Computed values

compound & space group & system & theory & remark & result \\
\hline
HfZrO4 & Cmmm & Re on Zr's site & r2SCAN & - & rhenium Bader net charge at a total defect charge of -3 1.38 e \\
amorphous phase of In-Ga-Zn-O with 1:4:1 cation stoichiometry & - & O atom (of a hydroxyl; neighbours Ga at 1.87 Å (which has 5 O), Ga at 1.98 Å (5 O); H at 0.964 Å; 0.96 Å from the defect) at interstitial H (charge +1; as a hydroxyl; nearest metals Ga at 2.5 Å, Ga at 2.5 Å, Ga at 2.8 Å, Ga at 2.8 Å and In at 3.0 Å), broadening = 1 eV, energy calibrated to expt. ZnO peak & LAK with a full core hole on r2SCAN geometries & such values missed their lab check; a learned potential made the glass & X-ray absorption onset E$_{onset}$ at the O K edge (0.25 Mb criterion) 533.77 eV; intensity-weighted mean energy of the O K-edge absorption (528–548 eV) 539.33 eV; energy of the 1st of 2 peaks in the oxygen K-edge X-ray absorption spectrum 536.6 eV; hν at the 2nd of 2 O K-edge absorption maxima 542.1 eV \\
adsorbate-free Mo (110) facet & - & surface Mo atom (bonded to 10 Mo, and to C and Co of the adsorbate; level with the adsorbate-free surface's top heavy atom) beside the adsorbed product of the step CCTBA → CO* + C11H10Co2O5* (CCTBA dissociates at its Co-C bond), surface coverage 0.89 nm⁻² & r2SCAN+rVV10 & the product may have lower forms & length of the shortest molybdenum–molybdenum bond 2.62 Å; longest Mo-Mo bond distance 3.20 Å; Mo(surface)-C(adsorbate) bond distance 2.07 Å; Mo(surface)-Co(adsorbate) bond distance 2.73 Å \\
amorphous phase of In-Ga-Zn-O with 2:1:2 cation stoichiometry & - & In atom (bonded to 5 O; to 6 O without the defect; 3.76 Å from the defect) at an O vacancy holding one H (charge +1; as H on metal; the missing O was bonded to 3 In and 1 Zn; nearest metals In at 1.8 Å, Zn at 2.0 Å, In at 2.2 Å, Ga at 3.5 Å and Zn at 3.7 Å) & LAK on r2SCAN geometries & such values missed their lab check, which had only other elements; a learned potential made the glass; includes a lasting rearrangement of the glass & ¹¹⁵In quadrupolar coupling constant C_Q -355 MHz \\
pseudomorphic Si$_{0.5}$Ge$_{0.5}$/Si(001) & - & Si atom (bonded to 2 Si at 2.33 to 2.35 Å and 2 Ge at 2.39 to 2.42 Å; 3.9 Å from the defect's centre; 4.8 Å into the Si0.5Ge0.5 from the interface) at a Si vacancy (charge 0; 7.7 Å into the Si0.5Ge0.5 from the interface) in a stack & PBEsol ΔSCF on HSE06 geometries & atoms' shifts narrowly missed their lab check; one small model of the interface; the frozen core made Si's shifts 12% too large in test molecules & ΔE$_B$(Si 2p) with respect to the mean E$_B$ inside the Si$_{0.5}$Ge$_{0.5}$ without the defect -0.17 eV; initial-state part of ΔE$_B$(Si 2p) w.r.t. the mean E$_B$ of interior sites in Si$_{0.5}$Ge$_{0.5}$ with the defect absent -0.09 eV; screening contribution to the Si 2p core-level shift, referenced to the average inside the Si$_{0.5}$Ge$_{0.5}$ without the defect -0.08 eV \\
tetragonal (P42/nmc) HfO2 with Ti on 12.5% of the cation sites & - & clamped to the polar phase's (111) plane at 0% biaxial strain, in its own lowest orientation, one quasi-random Hf28Ti4O64 cell & r2SCAN+rVV10 & the tetragonal cell is distorted, and is tetragonal only on average & average AIM (Bader) charge of Hf 2.73 e \\
the gas-phase ligand exchange PtH(CH3)(cod) + BH3 → PtH2(cod) + BH2CH3 & - & cod: 1,5-cyclooctadiene & r2SCAN-D4//ωB97X-D3(BJ) & not checked against measurements & enthalpy of activation at 298 K (singlet pathway, from separated reactants) -27.2 kJ/mol \\
La at the coincidence interface of Cu(111) with β-Si3N4(0001) & - & one solute atom per 0.50 nm², matched at 9:1 surface cells, rotated by 0°, Si3N4 strained by -0.3% and -0.3% & RPBE & the same calculation in r2SCAN missed its lab check; an idealized interface, with no sites tried inside the Si3N4; the conductor would break within itself first; the fracture surfaces are metastable; includes a transfer of charge that parted faces wouldn't have & Rice-Wang change in work of separation per solute atom, solute on the Si$_3$N$_4$ fracture surface (negative if embrittling) -1.27 eV \\
Ga-Zn-O in the amorphous phase (Ga:Zn at. ratio 5:1) & - & Ga atom (bonded to 5 O; to 6 O without the defect; 3.68 Å from the defect) at an O vacancy (charge 0; the missing O was bonded to 3 Ga; nearest metals Ga at 1.5 Å, Ga at 1.5 Å, Ga at 2.4 Å, Ga at 2.9 Å and Ga at 3.3 Å) & r2SCAN & such values missed their lab check; a learned potential made the glass & ⁷¹Ga C_Q -20.0 MHz; η$_Q$ 0.80 \\
a single Zn adatom on Rh(100) & - & - & r2SCAN+rVV10 & this method missed its lab check on metal adatoms; the program warned about an electronic state & adsorption energy relative to the free atom (negative = bound) -2.720 eV \\
alpha-Al$_2$O$_3$ & - & defect pair of a Zn substitutional on Al and a vacancy on the O sublattice, charge +2, spin 1/2, about C1 symmetry, nucleus: O with 3 Al at 1.85 to 1.99 Å and 1 Zn at 1.90 Å, 3.87 Å from the atom with the most spin, mean of 2 alike & HSE06 & - & atomic p spin population ρ$_p$ (PAW sphere) 0.165 electrons \\
amorphous In-Zn oxide (In:Zn = 1:1) & - & In atom (bonded to 5 O at 2.06 to 2.26 Å), defect-free, quenched sample 6 & r2SCAN & such values missed their lab check, which had only other elements; a learned potential made the glass & ¹¹⁵In quadrupolar coupling constant C_Q 333 MHz; η$_Q$ 0.58 \\
a-ZrO$_2$-coated a-Al$_2$O$_3$ & - & Al atom (bonded to 4 O at 1.76 to 1.95 Å and 1 Zr at 3.20 Å; 1.8 Å from the defect's centre; 1.0 Å into the amorphous Al2O3 from the interface) at an O vacancy (charge +1; spin moment 1 μB; 0.5 Å into the amorphous Al2O3 from the interface) in a stack & HSE06 ΔSCF & atoms' shifts narrowly missed their lab check; one small model of the interface; the mean of any spin-split line; includes a move of the unpaired electrons, which photoemission may not show; the frozen core made Al's shifts 12% off in test molecules & aluminum 2p binding energy minus its average over the interior of the amorphous Al$_2$O$_3$ lacking the defect -0.73 eV \\
Y$_2$O$_3$(111) (bixbyite phase, hydroxylated, 3.1 μ-OH/nm²) + 3.1 adsorbed HCl/nm² & - & lateral cell area of 1.94 nm² & r2SCAN+rVV10 & a rebuilt layer, which a real surface needn't reach; from a provisional projection & mean Cl-Y ICOHP for added Cl bonded to 3 Y -2.02 eV; mean ICOBI per Cl–Y bond, added Cl with 3 Y neighbors 0.29 \\
Si$_2$CN$_4$ & Aea2, #41 & vanadium substitutional on Si & HSE06 & - & r$_{min}$(V–N), charge state q = -2 2.02 Å; V off-site displacement, q = -2 0.39 Å \\
Mn diffusion within the Σ5 symmetric tilt grain boundary with (210) boundary plane and [001] tilt axis in fcc Ir & - & - & RPBE & the same calculation in r2SCAN missed its lab check & Mn_Ir–V_Ir pair migration barrier along [001] 1.34 eV; Mn_Ir–V_Ir pair migration barrier along [1$\bar{2}$0] 1.56 eV; activation energy for migration of the Mn interstitial or interstitialcy along [001] 1.24 eV; activation energy for migration of the Mn interstitial or interstitialcy along [1$\bar{2}$0] 1.70 eV \\
h-BN & - & defect pair of an Al substitutional on B and antisite N on the B sublattice, at the measured lattice, charge +2, atom: Al with 4 N at 1.74 to 1.99 Å, part of the defect & PBEsol ΔSCF on r2SCAN geometries & such values missed their lab check, which had only other elements & Al 2p core-level shift with respect to Al_B in the 0 charge state 2.46 eV \\
amorphous In-Ga oxide (In:Ga = 2:1) & - & O atom (bonded to 2 In and 1 Ga; 3.78 Å from the defect) at an O vacancy (charge 0; the missing O was bonded to 2 In and 2 Ga; nearest metals In at 1.8 Å, Ga at 1.8 Å, In at 2.1 Å, Ga at 2.3 Å and Ga at 3.7 Å) & r2SCAN & not checked against measurements; a learned potential made the glass; with the core hole its sign may differ & initial-state O 1s core-level binding energy shift relative to the O average in the defect-free film -0.35 eV; initial-state O 1s core-level binding energy shift relative to the same atom in the defect-free structure -0.23 eV \\
Ti(N(CH3)2)3Cp adsorbed on N/Ti-terminated TiN(100) & - & - & rev-vdW-DF2 & - & minimum bond length from adsorbed-species nitrogen to surface titanium 2.35 Å; longest Ti–N bond in the adsorbed species 2.26 Å \\
reaction Al(C2H5)3* → Al(C2H5)2* + C2H5* on Al-terminated θ-CuAl2(001) precovered with 2.2 Me-amd per nm² & - & 1.83 nm² cell, Me-amd: N,N'-dimethylacetamidinate & rev-vdW-DF2 & this method missed its lab check on clean surfaces' barriers; the surface itself rearranges; the layer has a lower arrangement that the search missed; the barrier may be too high, as the path starts above the reactants' lowest state; the saddle has no imaginary mode on a rigid slab; the layer rearranges into a higher form than its reference, and a lower one may exist & E$_a$ from the adsorbed reactant 0.57 eV \\
(0001)-oriented β-Si$_3$N$_4$ with 6.0 NH$_2$ and 6.0 NH surface species per nm² & - & band of the antisymmetric Si-N stretch of NH2 bonded to two Si (one mode per cell) at the reacting site after the step N-H* + MoCl5 → N-MoCl4* + HCl, lateral cell size 1.5 nm² & PBEsol & not checked against measurements; other bonds also changed, which the equation doesn't show; the product may have lower forms; less sure, as it couples to atoms that were held & IR intensity per cell with the field normal to the surface 0.4 km/mol \\
2H-AlN & - & defect pair of a Hf substitutional on Al and a Ti substitutional on Al, charge -1, spin 3/2, about C1 symmetry, nucleus: Al with 4 N at 1.80 to 1.91 Å, 3.2 Å from the atom with the most spin & HSE06 & the ground state is unsure; the isotropic part lacks core polarization & ²⁷Al isotropic hyperfine coupling constant 17.2 MHz; ²⁷Al anisotropic hyperfine constant b (A∥ = a + 2b) 1.03 MHz \\
(0001) face of ruthenium with 25% of its hcp hollows filled by oxygen in a 2×2 superstructure & - & C atom (bonded to 3 H and O; one of 3 alike) of intact adsorbed Si(nPr)(OMe)3, surface coverage 0.57 nm⁻² & r2SCAN ΔSCF on r2SCAN+rVV10 geometries & not checked against measurements & core-level C 1s binding-energy shift (relative to C bonded to 3 H and O in gaseous Si(nPr)(OMe)3, a mean over 3 such atoms, after adding the adsorbate-free surface's work function) -0.68 eV; initial-state part of the C 1s shift (relative to C bonded to 3 H and O in gaseous Si(nPr)(OMe)3, a mean over 3 such atoms, after adding the adsorbate-free surface's work function) 1.49 eV; final-state (screening) part of the C 1s shift (relative to C bonded to 3 H and O in gaseous Si(nPr)(OMe)3, a mean over 3 such atoms, after adding the adsorbate-free surface's work function) -2.17 eV \\
4H-SiC & P63mc & Mg on Si's site next to Si on C's site, 4H polytype, charge +4, Cs symmetry, local vibrational mode: the highest of 2 found about its light atoms, mostly of atoms other than the defect's Si, in a phonon gap & HSE06 at r2SCAN's lattice & its lab check passed, but had no case like this; further local modes may be missing & vibrational frequency in the harmonic approximation 676 cm^-1 \\
wurtzite ZnO & P6$_3$mc, #186 & Ir substitutional on Zn, N↑ − N↓ equivalent to 0 μB at q = +3 and 1 μB at q = +2 & r2SCAN & one charge would lose its carrier to a band; such values missed their lab check & ΔE$_{rel}$ at q = +3, initial geometry q = +2 0.79 eV; Huang–Rhys factor in charge state +3, starting from the geometry of charge state +2 30; energy of the effective phonon mode at charge +3, 1D configuration coordinate for the +3/+2 transition 21 meV; ΔE$_{rel}$ at q = +2, initial geometry q = +3 0.95 eV; Huang–Rhys factor in charge state +2, starting from the geometry of charge state +3 34; energy of the effective phonon mode at charge +2, 1D configuration coordinate for the +3/+2 transition 24 meV \\
In-Ga-O in the amorphous phase (In:Ga at. ratio 1:1) & - & O atom (bonded to 1 In and 2 Ga at 1.82 to 2.11 Å), undefected host, quenched structure no. 6 & r2SCAN & such values missed their lab check; a learned potential made the glass & nuclear quadrupole coupling constant C_Q of ¹⁷O 4.57 MHz; η$_Q$ 0.59 \\
Rh(111)/Pca2_1-Hf$_{0.5}$Zr$_{0.5}$O$_2$(111)/Rh(111) junction in short circuit & - & 6 cation planes thick, ordered alloy, fcc Rh strained to fit the film, abrupt single-domain model, polarization counted from cubic fluorite, with 1/2 O removed for each outermost cation at its top interface, polarized toward the top interface & r2SCAN+rVV10 & not checked against measurements & internal electric field along the film normal (positive along the polarization) -0.8 MV/cm \\
otherwise clean Si(001) (2 × 1), top layer Ge & - & band of the symmetric Ge-Si stretch of SiH2 bonded to two Ge (one mode per cell) at the reacting site before the step SiH2* → SiH* + H* (bridging neighbouring atoms of two dimers in one row (Ge and Ge)), lateral cell size 2.4 nm² & rev-vdW-DF2 & - & average length of the stretching bonds 2.468 Å \\
amorphous phase of In-Ga-Zn-O with 3:1:1 cation stoichiometry & - & Zn atom (neighbours O at 1.89, 1.96 and 2.05 Å; H at 1.61 Å; nearest metal In at 2.93 Å; 1.61 Å from the defect) at interstitial H (charge -1; as H on metal; nearest metals Zn at 1.6 Å, In at 1.9 Å, In at 3.0 Å, In at 3.4 Å and In at 3.5 Å) & HSE06 ΔSCF on r2SCAN geometries & not checked against measurements; a learned potential made the glass; usually not the lowest form at this charge; without the cell's charged background, about 0.2 eV higher per unit of positive charge & Zn 2p XPS binding energy shift vs. the mean over Zn atoms in the defect-free film 0.04 eV \\
(Zn, Ti)-codoped w-GaN with Zn on 16.7% and Ti on 16.7% of cation sites & - & 0% biaxially strained (0001) film, disorder represented by a single Ga$_{32}$Zn$_8$Ti$_8$N$_{48}$ SQS, concerted polarization flip through the flat-layered hexagonal structure & PBEsol & not checked against measurements & ΔE$_{sw}$ (switching barrier) 385.3 meV per formula unit; end-point energy difference of the switching path (final minus initial) at fixed dopant arrangement -0.6 meV per formula unit; spontaneous polarization P$_s$ (half the switched charge along c) 130.0 μC/cm² \\
cleavage of the Si-N bond of Si(OH)$_3$-N(SiH$_3$)$_2$, a silicon nitride model cluster, by H₂O with acetic acid assistance in water & - & with 3 extra explicit water molecules and 1 M etchant, via an associative route & ωB97M-V/SMD//B3LYP-D4 & this method missed its lab check; ωB97M-V's Si-N barriers are far below those from measured etch rates & Δ‡G at 25 °C (greatest increase from the reactants or any preceding local minimum) 76.9 kJ/mol; log10 of the per-bond transition state theory rate in s⁻¹ at 25 °C in 1 M etchant -0.7; log10 k$_{Eyring}$ (second order, per bond, k in L mol⁻¹ s⁻¹, dilute limit, 25 °C) -0.7 \\
Nb adatom on free-standing 1L 1H-MoSe$_2$ with one top-face Se atom exchanged for O & - & - & HSE06+rVV10 on r2SCAN+rVV10 geometries & not checked against measurements; a trap on the path costs more to leave; from below, a trap on the path costs more to leave; the highest hop lies on one face, not in the crossing; assumes that the spin changes freely & energy barrier for penetration through the sheet from above, measured from the landing site 1.24 eV; energy barrier for penetration through the sheet from below, measured from the landing site 0.43 eV \\